Computed values

We ran DFT (LDA) on Ga1 In1 Na2 Se4 (#121) and found that its calculated E_g^dir is 0.900 eV.